Relaxed structures from a DFT study of these cases:
- an N vacancy with added H near the interface of Si3N4 on the polar faces of Al0.25Ga0.75N
- an N vacancy near the interface of Si3N4 on the polar faces of Al0.25Ga0.75N

They can include metastable forms and reference structures, such as a clean host or a free molecule. Learned potentials proposed many of the starting structures, and made any amorphous part.

A periodic cell (Al20Ga55H22N145Si50, charge +2), relaxed in r2SCAN:
292
Lattice="11.4786 0 0 -0.4415 11.4701 0 -0.3003 -0.2072 23.7841" pbc="T T T"
H 7.233 10.413 0.003
N 10.123 1.195 0.404
N 0.087 6.587 0.528
N 6.683 2.07 0.624
N 0.805 3.424 0.652
N 9.186 4.416 0.652
N 1.662 0.432 0.83
N 6.189 5.111 0.832
N 2.133 8.877 0.827
N 10.577 9.697 0.79
N 4.29 11.03 0.803
N 4.057 2.693 0.917
N 3.164 5.799 0.892
N 8.349 7.428 0.911
N 5.264 8.066 0.914
N 7.439 10.489 0.988
Ga 8.683 2.522 1.136
Al 0.402 1.657 1.287
Ga 2.669 4.047 1.284
Ga 11.025 4.807 1.336
Ga 10.194 7.865 1.324
Al 9.239 10.963 1.297
Ga 3.366 0.915 1.425
Ga 1.833 7.017 1.365
Al 0.863 10.2 1.37
Ga 6.468 0.276 1.451
Ga 7.927 5.645 1.49
Al 4.8 6.308 1.461
Ga 7.002 8.669 1.536
Ga 3.892 9.299 1.531
Ga 5.726 3.415 1.71
N 8.733 2.502 3.14
N 0.354 1.744 3.202
N 10.99 4.813 3.246
N 9.228 10.932 3.205
N 2.598 4.04 3.296
N 1.758 7.1 3.347
N 10.135 7.842 3.274
N 0.878 10.088 3.281
N 6.523 0.239 3.362
N 3.483 0.954 3.373
N 7.86 5.57 3.392
N 4.846 6.335 3.377
N 6.961 8.627 3.44
N 3.904 9.32 3.438
N 5.705 3.36 3.545
Ga 1.681 0.444 3.92
Ga 10.093 1.244 3.89
Ga 0.839 3.504 3.919
Ga 9.222 4.275 3.917
Al 3.056 5.807 3.903
Ga 10.568 9.654 3.914
Ga 7.02 2.002 4.011
Ga 3.875 2.752 4.005
Ga -0.013 6.587 3.965
Ga 8.365 7.373 3.988
Al 5.229 8.088 4.028
Al 2.138 8.851 3.991
Ga 7.462 10.443 3.97
Ga 4.331 11.149 4.046
Al 6.126 5.124 4.059
N 10.098 1.235 5.846
N 3.009 5.832 5.83
N 1.696 0.46 5.88
N 7.003 1.954 5.938
N 3.898 2.752 5.934
N 0.791 3.538 5.878
N 9.266 4.287 5.866
N 6.126 5.069 5.913
N -0.022 6.548 5.913
N 8.352 7.37 5.913
N 5.201 8.134 5.899
N 2.165 8.849 5.888
N 10.546 9.656 5.862
N 7.425 10.462 5.912
N 4.374 11.134 5.985
Ga 0.388 1.74 6.543
Ga 8.782 2.499 6.527
Ga 5.673 3.269 6.549
Ga 2.572 4.051 6.531
Al 10.998 4.792 6.502
Ga 7.906 5.564 6.511
Ga 4.771 6.331 6.541
Al 1.729 7.087 6.482
Ga 10.133 7.876 6.527
Ga 6.987 8.646 6.515
Al 3.895 9.366 6.527
Ga 9.22 10.922 6.529
Al 6.551 0.207 6.555
Ga 3.454 0.966 6.573
Ga 0.838 10.145 6.551
N 6.541 0.21 8.447
N 11.001 4.785 8.4
N 7.846 5.552 8.438
N 1.733 7.091 8.372
N 3.925 9.329 8.414
N 3.427 1.001 8.529
N 0.422 1.698 8.515
N 8.769 2.499 8.459
N 5.637 3.282 8.499
N 2.615 4.005 8.485
N 4.828 6.317 8.489
N 10.119 7.91 8.466
N 6.953 8.624 8.452
N 0.854 10.193 8.52
N 9.22 10.916 8.48
Ga 9.214 4.309 9.036
Ga -0.031 6.597 9.024
Ga 8.328 7.361 9.019
Al 5.227 8.092 9.038
Ga 10.098 1.231 9.115
Ga 6.988 1.995 9.1
Al 3.903 2.757 9.111
Ga 0.846 3.513 9.133
Al 6.117 5.034 9.052
Ga 3.022 5.812 9.1
Ga 2.157 8.853 9.113
Ga 7.438 10.405 9.088
Ga 4.311 11.131 9.073
Al 1.723 0.454 9.172
Ga 10.566 9.692 9.186
N 6.135 5 10.944
N -0.013 6.638 10.948
N 8.349 7.381 10.927
N 5.213 8.086 10.924
N 3.907 2.764 11.013
N 9.201 4.307 10.956
N 2.966 5.835 11.047
N 7.438 10.406 11.046
N 4.264 11.047 11.012
N 1.698 0.457 11.106
N 10.078 1.29 11.06
N 7.044 1.974 11.071
N 0.821 3.49 11.134
N 2.18 8.803 11.083
N 10.564 9.752 11.207
Ga 10.972 4.863 11.526
Ga 6.471 0.157 11.591
Al 8.791 2.573 11.582
Ga 5.678 3.23 11.634
Ga 7.866 5.617 11.579
Ga 4.787 6.268 11.555
Ga 10.103 7.899 11.602
Ga 6.985 8.593 11.567
Al 3.928 9.264 11.612
Ga 3.491 0.97 11.711
Al 0.358 1.706 11.664
Al 1.672 7.068 11.679
Ga 2.604 4.054 11.792
Ga 9.135 11.019 11.755
Ga 0.946 10.116 11.865
H 0.243 1.507 13.247
H 3.811 1.145 13.311
N 6.083 -0.032 13.421
N 8.936 2.937 13.392
N 10.793 5.193 13.455
N 8.071 5.765 13.497
N 4.998 6.1 13.457
N 9.99 7.813 13.5
N 6.971 8.277 13.458
N 1.393 7.151 13.555
N 4.049 8.685 13.566
N 5.568 3.136 13.731
N 2.947 4.252 13.68
N 9.008 -0.012 13.809
N 1.577 9.842 13.826
H -0.013 4.53 13.869
Si 9.143 4.56 13.931
H 4.262 9.622 13.95
H 6.54 3.376 13.961
Si 8.389 7.408 14
Si 5.478 7.609 14.041
Si -0.215 6.834 14.109
Si 4.554 4.647 14.211
H 0.437 2.649 14.298
Si 2.377 8.347 14.321
Si 5.561 1.314 14.414
H 9.31 10.964 14.353
Si 6.943 11.167 14.488
Si 8.812 1.708 14.562
N 0.546 3.375 15.023
N 7.229 1.369 15.139
Si 2.172 3.871 15.139
Si 0.901 10.615 15.119
N 1.526 0.815 15.436
N 10.671 10.651 15.533
N 9.198 4.325 15.606
N 8.454 7.847 15.713
N 4.64 0.439 15.783
N 10.067 1.829 15.777
N 3.359 2.719 15.759
N 5.668 7.64 15.759
N 6.578 10.164 15.802
N -0.381 6.776 15.871
Si 10.6 3.447 16.018
N 4.711 4.823 15.953
N 2.788 8.045 16.024
Si -0.119 0.809 16.133
Si 3.031 1.156 16.194
H 9.045 5.131 16.197
N 1.954 5.211 16.296
Si 7.018 8.569 16.289
Si 9.802 7.581 16.731
Si 4.568 3.331 16.833
Si 4.353 7.917 16.754
N 1.284 10.038 16.768
Si 5.247 10.843 16.774
H 6.411 2.005 16.907
Si 0.5 5.749 17.003
Si 3.458 5.365 17.074
Si -0.368 10.202 17.15
N 4.237 9.56 17.418
N 11.049 4.174 17.489
Si 2.501 9.171 17.463
N 5.718 2.351 17.583
H 6.764 6.089 17.688
N 10.308 8.905 17.78
N -0.163 0.324 17.87
N 2.68 1.304 17.894
N 9.382 6.431 17.931
N 6.818 0.094 18.044
N 4.043 6.686 17.966
N 7.053 8.734 18.01
N 3.555 3.975 18.096
H 8.815 2.117 18.237
H 2.076 0.589 18.276
N 0.596 6.731 18.456
Si 7.893 6.038 18.626
Si 7.334 10.325 18.718
Si 2.775 2.705 18.848
N 9.562 2.2 18.931
Si 9.927 3.912 18.873
Si 5.926 1.264 19.006
H 0.529 3.045 18.962
N 8.269 4.45 19.15
Si 10.271 0.663 19.23
Si 10.545 6.507 19.211
N 2.083 8.884 19.218
N 8.933 10.634 19.314
Si 10.094 9.288 19.468
Si 6.457 8.116 19.575
N 1.226 3.03 19.722
Si 4.247 6.282 19.683
Si 1.59 7.3 19.792
N 4.895 0.035 19.855
N 10.871 4.954 19.912
N 5.373 4.928 20.097
N 2.531 5.86 20.123
N 7.487 6.876 20.107
N 4.851 7.916 20.138
N 6.341 2.496 20.232
N 9.907 7.768 20.164
N 6.575 9.757 20.16
N 3.606 2.454 20.297
Si 7.06 4.087 20.282
Si 1.093 4.743 20.43
N -0.053 9.911 20.43
Si 1.679 10.104 20.494
Si 4.736 9.733 20.65
N 2.086 0.391 20.663
Si 4.884 3.4 20.727
Si 3.745 0.836 20.824
N 10.827 0.903 20.94
H -0.46 10.682 20.969
Si 0.921 1.606 21.059
Si 8.706 7.383 21.317
N 0.713 7.343 21.42
H 0.125 8.177 21.387
N 3.108 9.885 21.557
H 7.428 0.88 21.796
Si 7.213 10.051 21.763
N 8.242 0.277 21.946
N 7.402 4.408 21.997
N 0.778 4.739 22.131
N 9.589 6.05 22.217
N 8.222 8.761 22.162
Si 9.661 1.248 22.314
N 9.965 3.026 22.297
N 5.509 10.014 22.275
N 4.31 0.889 22.436
N 4.865 3.589 22.424
Si -0.124 6.203 22.511
H 5.52 6.217 22.451
Si 0.242 3.217 22.704
Si 8.968 4.447 22.661
Si 4.068 10.708 22.849
Si 5.921 4.859 22.853
Si 4.83 2.178 23.363
H 1.934 8.645 23.592
H 10.215 9.459 23.55
H 7.985 7.366 23.683
H 4.979 7.926 23.678

A periodic cell (Al20Ga55H22N145Si50), relaxed in r2SCAN:
292
Lattice="11.4786 0 0 -0.4415 11.4701 0 -0.3003 -0.2072 23.7841" pbc="T T T"
H 7.415 10.38 0.02
N 10.222 1.208 0.414
N 0.108 6.562 0.502
N 9.242 4.367 0.632
N 0.953 3.421 0.721
N 7.056 1.976 0.783
N 6.171 5.071 0.799
N 2.183 8.877 0.822
N 10.627 9.675 0.794
N 4.34 11.085 0.809
N 1.728 0.42 0.864
N 3.182 5.783 0.943
N 8.378 7.372 0.913
N 5.301 8.053 0.926
N 4.015 2.722 0.983
N 7.526 10.428 1.02
Ga 8.8 2.479 1.232
Al 0.471 1.661 1.27
Ga 11.086 4.764 1.261
Ga 1.855 7.02 1.343
Ga 10.22 7.829 1.304
Al 9.308 10.965 1.306
Ga 6.583 0.28 1.423
Ga 7.933 5.575 1.445
Al 0.912 10.191 1.373
Ga 3.434 0.91 1.465
Ga 5.828 3.219 1.455
Ga 2.7 4.079 1.52
Al 4.831 6.283 1.476
Ga 7.052 8.633 1.533
Ga 3.954 9.328 1.502
N 0.414 1.739 3.213
N 8.852 2.503 3.24
N 11.044 4.804 3.213
N 9.29 10.93 3.22
N 1.794 7.104 3.348
N 10.172 7.83 3.267
N 0.921 10.083 3.289
N 6.578 0.205 3.373
N 3.537 0.952 3.406
N 5.751 3.328 3.403
N 2.642 4.056 3.445
N 7.901 5.543 3.364
N 4.882 6.329 3.39
N 7.006 8.61 3.444
N 3.947 9.317 3.425
Ga 1.73 0.444 3.917
Ga 10.163 1.235 3.923
Ga 7.067 2.005 3.947
Ga 0.859 3.497 3.942
Ga 9.283 4.276 3.918
Al 3.098 5.834 3.94
Ga 0.026 6.572 3.942
Ga 10.61 9.639 3.907
Ga 3.977 2.75 3.999
Al 6.159 5.065 3.989
Ga 8.397 7.343 3.963
Al 5.272 8.082 4.016
Al 2.183 8.851 3.979
Ga 7.51 10.432 3.961
Ga 4.394 11.139 4.038
N 1.73 0.458 5.887
N 10.143 1.223 5.879
N 7.035 1.952 5.912
N 3.943 2.749 5.939
N 0.815 3.535 5.902
N 9.303 4.295 5.877
N 6.154 5.049 5.87
N 3.041 5.847 5.857
N 0.01 6.543 5.907
N 8.38 7.359 5.901
N 5.233 8.132 5.894
N 2.199 8.85 5.884
N 10.58 9.646 5.862
N 7.465 10.454 5.914
N 4.409 11.127 5.988
Al 6.588 0.209 6.533
Ga 8.809 2.497 6.505
Ga 5.716 3.26 6.536
Ga 2.608 4.048 6.515
Al 11.025 4.795 6.509
Ga 7.926 5.555 6.489
Ga 4.816 6.323 6.521
Al 1.754 7.093 6.481
Ga 10.159 7.866 6.512
Ga 7.019 8.642 6.499
Al 3.928 9.364 6.519
Ga 0.868 10.142 6.542
Ga 9.253 10.911 6.531
Ga 3.492 0.962 6.561
Ga 0.423 1.735 6.555
N 6.561 0.214 8.435
N 8.785 2.502 8.449
N 11.018 4.79 8.406
N 7.856 5.553 8.425
N 1.745 7.097 8.373
N 6.968 8.626 8.443
N 3.942 9.328 8.409
N 3.445 1.002 8.523
N 0.441 1.7 8.525
N 5.658 3.284 8.493
N 2.634 4.006 8.479
N 4.851 6.316 8.478
N 10.132 7.91 8.457
N 0.869 10.193 8.515
N 9.236 10.914 8.485
Ga 9.225 4.311 9.023
Al 6.131 5.034 9.047
Ga -0.019 6.603 9.021
Ga 8.339 7.361 9.005
Al 5.242 8.091 9.027
Ga 10.11 1.234 9.107
Ga 7.004 1.997 9.091
Al 3.921 2.758 9.1
Ga 0.864 3.518 9.129
Ga 3.04 5.816 9.085
Ga 2.172 8.858 9.108
Ga 7.451 10.408 9.082
Ga 4.331 11.134 9.062
Al 1.74 0.454 9.165
Ga 10.581 9.692 9.182
N 9.201 4.315 10.946
N 6.135 5.005 10.941
N -0.015 6.646 10.943
N 8.347 7.388 10.915
N 5.212 8.089 10.914
N 3.911 2.769 11.001
N 2.967 5.845 11.034
N 7.434 10.414 11.044
N 4.268 11.051 11.003
N 1.697 0.458 11.09
N 10.075 1.297 11.053
N 7.045 1.981 11.064
N 0.823 3.497 11.129
N 2.18 8.81 11.077
N 10.563 9.759 11.203
Ga 10.971 4.87 11.523
Ga 6.468 0.169 11.596
Al 8.79 2.581 11.574
Ga 5.677 3.234 11.634
Ga 7.866 5.627 11.571
Ga 4.787 6.272 11.555
Ga 10.098 7.907 11.597
Ga 6.981 8.6 11.559
Al 3.928 9.27 11.603
Ga 3.484 0.973 11.706
Al 0.36 1.708 11.65
Al 1.67 7.075 11.673
Ga 2.607 4.06 11.78
Ga 9.131 11.028 11.756
Ga 0.944 10.123 11.867
H 0.237 1.5 13.227
H 3.729 1.137 13.29
N 6.065 0.006 13.425
N 8.92 2.953 13.38
N 10.773 5.215 13.445
N 6.95 8.292 13.447
N 8.055 5.784 13.488
N 4.988 6.112 13.457
N 1.37 7.167 13.541
N 9.965 7.833 13.49
N 4.03 8.701 13.552
N 5.552 3.15 13.731
N 2.933 4.276 13.658
N 8.987 0.005 13.806
N 1.545 9.849 13.819
H -0.037 4.549 13.869
Si 9.125 4.576 13.921
H 4.239 9.635 13.944
H 6.522 3.394 13.963
Si 8.366 7.429 14.001
Si 5.457 7.627 14.039
Si -0.239 6.857 14.106
Si 4.532 4.661 14.219
H 0.422 2.648 14.276
Si 2.352 8.36 14.315
Si 5.561 1.344 14.446
H 9.287 10.983 14.359
Si 6.923 11.192 14.497
Si 8.799 1.73 14.56
N 0.522 3.393 14.98
N 7.221 1.396 15.147
Si 2.142 3.901 15.114
Si 0.857 10.61 15.117
N 1.483 0.811 15.406
N 10.627 10.65 15.53
N 9.173 4.331 15.588
N 3.32 2.734 15.721
N 8.421 7.873 15.71
N 4.613 0.468 15.777
N 10.062 1.844 15.753
N 5.638 7.671 15.751
N 6.548 10.195 15.81
N -0.417 6.811 15.857
Si 10.588 3.462 15.999
N 4.667 4.832 15.956
N 2.759 8.068 16.005
Si -0.15 0.81 16.134
Si 2.981 1.177 16.173
H 9.025 5.13 16.19
N 1.912 5.266 16.23
Si 6.986 8.598 16.298
Si 9.767 7.597 16.735
Si 4.317 7.942 16.745
N 1.232 10.027 16.759
Si 5.212 10.876 16.794
Si 4.481 3.345 16.854
H 6.363 2.066 16.973
Si 0.466 5.772 16.987
Si 3.394 5.393 17.058
Si -0.418 10.203 17.154
N 11.046 4.221 17.438
N 4.191 9.584 17.406
Si 2.456 9.179 17.476
N 5.627 2.372 17.615
H 6.768 6.058 17.635
N 2.575 1.329 17.84
N 10.248 8.92 17.792
N -0.206 0.322 17.861
N 9.359 6.437 17.919
N 4 6.712 17.942
N 7.001 8.762 18.012
N 6.752 0.125 18.073
N 3.419 3.997 18.059
H 1.963 0.617 18.214
N 0.558 6.755 18.434
Si 7.873 6.014 18.604
H 8.576 2.204 18.718
Si 7.274 10.351 18.746
Si 2.622 2.721 18.836
Si 9.989 3.914 18.827
N 9.571 2.232 18.914
Si 5.832 1.298 19.058
Si 10.249 0.679 19.234
N 8.288 4.452 19.171
Si 10.518 6.517 19.212
N 2.029 8.887 19.218
N 8.884 10.66 19.324
Si 10.033 9.295 19.491
Si 6.408 8.117 19.574
Si 4.2 6.284 19.666
N 1.227 3.011 19.845
Si 1.553 7.28 19.794
N 4.863 -0.006 19.882
N 10.86 4.968 19.903
N 5.348 4.931 20.002
N 3.735 2.362 20.072
N 2.505 5.858 20.093
N 7.438 6.862 20.063
N 4.801 7.923 20.138
N 9.843 7.764 20.168
N 6.537 9.742 20.18
N 6.366 2.527 20.252
Si 7.03 4.137 20.285
Si 1.061 4.646 20.41
N 1.996 0.398 20.527
N -0.123 9.899 20.465
Si 1.613 10.121 20.482
Si 4.867 3.405 20.657
Si 4.674 9.751 20.675
Si 3.651 0.804 20.753
N 10.781 0.912 20.957
Si 0.869 1.661 21.012
H -0.508 10.706 20.97
H 9.668 2.986 21.091
Si 8.643 7.324 21.311
N 0.657 7.294 21.402
H 0.069 8.127 21.398
N 3.04 9.928 21.562
Si 7.142 10.004 21.793
N 7.244 4.549 22.004
N 8.246 0.151 22.064
N 9.479 2.914 22.087
N 0.801 4.682 22.123
N 9.546 5.983 22.198
N 8.098 8.662 22.181
H 7.437 0.735 22.307
N 4.626 3.702 22.325
N 5.428 10.105 22.28
N 3.998 1.004 22.425
Si 9.631 1.191 22.35
Si -0.144 6.104 22.484
H 5.301 6.255 22.485
Si 8.823 4.422 22.661
Si 1.255 3.154 22.827
Si 5.75 4.891 22.83
Si 3.994 10.86 22.845
Si 3.569 2.566 23.048
H 1.972 8.661 23.585
H 10.286 9.453 23.554
H 8.002 7.337 23.686
H 5.02 7.902 23.689

A periodic cell (Al20Ga55H22N145Si50), relaxed in r2SCAN:
292
Lattice="11.4786 0 0 -0.4415 11.4701 0 -0.3003 -0.2072 23.7841" pbc="T T T"
H 7.377 10.387 0.018
N 10.206 1.205 0.443
N 0.09 6.575 0.492
N 0.927 3.419 0.713
N 9.218 4.4 0.659
N 7.039 1.989 0.786
N 6.142 5.08 0.795
N 2.164 8.889 0.821
N 10.608 9.682 0.794
N 4.328 11.094 0.805
N 1.711 0.437 0.857
N 3.141 5.788 0.86
N 8.352 7.386 0.909
N 5.274 8.059 0.918
N 3.996 2.733 0.973
N 7.505 10.435 1.016
Ga 8.806 2.483 1.185
Al 0.427 1.652 1.282
Ga 11.045 4.764 1.262
Ga 1.833 7.037 1.348
Ga 10.188 7.847 1.307
Al 9.288 10.985 1.299
Ga 6.574 0.295 1.425
Ga 7.91 5.586 1.444
Al 0.89 10.205 1.368
Ga 3.417 0.917 1.463
Ga 5.817 3.228 1.456
Ga 2.679 4.085 1.51
Al 4.796 6.287 1.451
Ga 7.027 8.643 1.53
Ga 3.936 9.341 1.501
N 0.401 1.743 3.223
N 8.834 2.509 3.235
N 11.031 4.809 3.212
N 9.27 10.931 3.223
N 1.781 7.106 3.341
N 10.154 7.834 3.267
N 0.904 10.089 3.285
N 6.562 0.211 3.374
N 3.52 0.959 3.403
N 5.731 3.334 3.402
N 2.627 4.069 3.432
N 7.875 5.554 3.367
N 4.846 6.331 3.369
N 6.985 8.614 3.442
N 3.929 9.324 3.422
Ga 1.715 0.449 3.92
Ga 10.139 1.242 3.918
Ga 7.057 2.013 3.94
Ga 0.843 3.502 3.941
Ga 9.26 4.277 3.909
Ga 0.006 6.575 3.941
Ga 10.591 9.647 3.906
Ga 3.961 2.757 3.996
Al 6.136 5.072 3.982
Al 3.078 5.838 3.953
Ga 8.377 7.348 3.964
Al 5.251 8.084 4.008
Al 2.167 8.859 3.977
Ga 7.493 10.436 3.96
Ga 4.38 11.147 4.037
N 1.718 0.459 5.889
N 10.129 1.224 5.879
N 7.021 1.956 5.91
N 3.928 2.752 5.936
N 0.803 3.538 5.901
N 9.289 4.299 5.874
N 6.137 5.054 5.865
N 3.026 5.849 5.861
N -0.002 6.546 5.905
N 8.367 7.363 5.902
N 5.218 8.131 5.888
N 2.185 8.85 5.882
N 10.567 9.648 5.862
N 7.45 10.455 5.915
N 4.396 11.129 5.987
Al 6.576 0.212 6.531
Ga 8.797 2.5 6.502
Ga 5.703 3.263 6.532
Ga 2.594 4.048 6.519
Al 11.011 4.797 6.507
Ga 7.912 5.557 6.485
Ga 4.804 6.325 6.524
Al 1.739 7.096 6.484
Ga 10.146 7.868 6.512
Ga 7.005 8.644 6.498
Al 3.915 9.365 6.517
Ga 0.855 10.144 6.543
Ga 9.24 10.914 6.53
Ga 3.48 0.965 6.561
Ga 0.409 1.736 6.553
N 6.553 0.213 8.435
N 8.776 2.501 8.448
N 11.009 4.789 8.406
N 7.846 5.552 8.424
N 1.736 7.096 8.375
N 6.96 8.624 8.444
N 3.934 9.327 8.408
N 3.437 1.001 8.524
N 0.432 1.7 8.525
N 5.648 3.284 8.492
N 2.625 4.006 8.481
N 4.842 6.315 8.48
N 10.123 7.908 8.459
N 0.861 10.191 8.516
N 9.228 10.912 8.486
Ga 9.217 4.31 9.024
Al 6.124 5.032 9.047
Ga -0.028 6.6 9.024
Ga 8.331 7.358 9.008
Al 5.235 8.091 9.028
Ga 10.102 1.233 9.106
Ga 6.997 1.997 9.089
Al 3.913 2.757 9.101
Ga 0.854 3.517 9.129
Ga 3.031 5.814 9.087
Ga 2.165 8.856 9.109
Ga 7.443 10.406 9.081
Ga 4.323 11.133 9.062
Al 1.732 0.454 9.165
Ga 10.573 9.69 9.183
N 9.198 4.31 10.949
N 6.133 5.001 10.943
N -0.019 6.64 10.948
N 8.345 7.381 10.919
N 5.21 8.086 10.915
N 3.906 2.766 11.002
N 2.963 5.84 11.037
N 7.431 10.409 11.045
N 4.264 11.048 11.003
N 1.691 0.455 11.092
N 10.072 1.293 11.054
N 7.041 1.978 11.064
N 0.819 3.494 11.129
N 2.178 8.805 11.077
N 10.559 9.753 11.205
Ga 10.967 4.865 11.529
Ga 6.465 0.165 11.594
Al 8.787 2.577 11.578
Ga 5.673 3.231 11.632
Ga 7.865 5.62 11.579
Ga 4.784 6.269 11.553
Ga 10.096 7.901 11.604
Ga 6.981 8.594 11.562
Al 3.925 9.266 11.604
Ga 3.48 0.969 11.707
Al 0.355 1.706 11.653
Al 1.666 7.07 11.676
Ga 2.601 4.056 11.783
Ga 9.129 11.024 11.755
Ga 0.942 10.118 11.864
H 0.232 1.511 13.232
H 3.729 1.132 13.29
N 6.071 0.003 13.425
N 8.924 2.945 13.386
N 6.957 8.279 13.45
N 10.778 5.199 13.456
N 8.06 5.769 13.498
N 4.986 6.104 13.455
N 1.373 7.157 13.546
N 9.971 7.818 13.498
N 4.036 8.693 13.552
N 5.552 3.144 13.731
N 2.926 4.269 13.664
N 8.992 -0.001 13.807
N 1.556 9.841 13.812
H -0.034 4.534 13.882
Si 9.131 4.564 13.938
H 4.244 9.627 13.945
H 6.522 3.393 13.96
Si 8.372 7.414 14.009
Si 5.462 7.617 14.039
Si -0.234 6.842 14.116
Si 4.528 4.654 14.216
H 0.409 2.647 14.312
Si 2.359 8.351 14.314
Si 5.568 1.34 14.445
H 9.293 10.974 14.357
Si 6.929 11.186 14.496
Si 8.807 1.723 14.565
N 0.519 3.386 15.02
N 7.228 1.389 15.149
Si 2.141 3.893 15.126
Si 0.865 10.602 15.107
N 1.491 0.803 15.398
N 10.636 10.637 15.517
N 9.177 4.319 15.608
N 3.329 2.73 15.724
N 8.427 7.854 15.719
N 4.622 0.465 15.776
N 10.063 1.834 15.768
N 5.646 7.662 15.75
N 6.556 10.186 15.806
N -0.414 6.79 15.869
Si 10.585 3.454 16.048
N 4.672 4.83 15.952
N 2.769 8.057 16.004
Si -0.143 0.795 16.132
Si 2.989 1.17 16.166
H 9.009 5.112 16.212
N 1.913 5.256 16.245
Si 6.993 8.588 16.299
Si 9.77 7.576 16.748
Si 4.327 7.936 16.744
N 1.241 10.014 16.746
Si 5.223 10.871 16.791
Si 4.496 3.344 16.851
H 6.369 2.056 16.966
Si 0.464 5.75 17.005
Si 3.403 5.391 17.056
Si -0.41 10.184 17.14
N 4.199 9.58 17.4
N 11.038 4.214 17.494
Si 2.467 9.176 17.465
N 5.642 2.371 17.615
H 6.789 6.022 17.657
N 2.577 1.318 17.832
N 10.267 8.9 17.793
N -0.195 0.296 17.85
N 9.37 6.425 17.943
N 4.01 6.707 17.943
N 7.003 8.756 18.01
N 6.765 0.121 18.066
N 3.435 3.997 18.059
H 1.943 0.619 18.195
H 8.719 2.163 18.3
N 0.572 6.739 18.452
Si 7.886 5.994 18.635
Si 7.285 10.345 18.741
Si 2.651 2.709 18.822
N 9.567 2.194 18.862
Si 10.004 3.87 18.934
Si 5.851 1.294 19.059
Si 10.245 0.668 19.215
N 8.326 4.449 19.223
Si 10.53 6.503 19.232
N 2.038 8.891 19.214
N 8.895 10.638 19.311
Si 10.049 9.285 19.49
Si 6.42 8.122 19.576
Si 4.241 6.283 19.66
N 1.264 3.024 19.84
Si 1.567 7.294 19.789
N 4.872 -0.013 19.872
N 5.372 4.931 19.999
N 10.915 4.965 19.969
N 3.761 2.355 20.052
N 2.527 5.868 20.102
N 7.449 6.874 20.073
N 4.812 7.924 20.136
N 9.866 7.756 20.181
N 6.543 9.747 20.176
N 6.368 2.509 20.266
Si 7.088 4.077 20.333
Si 1.13 4.668 20.348
N 2.007 0.41 20.519
N -0.108 9.893 20.471
Si 1.622 10.132 20.478
Si 4.88 3.413 20.642
Si 3.666 0.804 20.743
Si 4.689 9.758 20.672
N 10.793 0.906 20.902
Si 0.853 1.661 20.958
H -0.501 10.713 20.957
Si 8.644 7.34 21.313
N 0.68 7.308 21.426
H 0.127 8.171 21.42
N 3.047 9.935 21.557
Si 7.163 10.038 21.784
N 8.248 0.191 22.024
N 7.24 4.533 22.028
N 9.519 2.95 22.096
N 0.994 4.764 22.162
N 9.529 5.987 22.199
N 8.117 8.689 22.173
H 7.431 0.767 22.252
Si 9.608 1.305 22.258
N 4.589 3.722 22.309
N 5.439 10.116 22.276
N 4.013 1.006 22.415
H 1.855 5.213 22.532
Si -0.222 6.179 22.483
H 5.299 6.258 22.477
Si 8.842 4.353 22.65
Si 1.218 3.04 22.837
Si 5.745 4.891 22.826
Si 4.003 10.863 22.843
Si 3.57 2.555 23.038
H 1.956 8.674 23.585
H 10.255 9.467 23.554
H 7.979 7.346 23.683
H 5 7.919 23.682
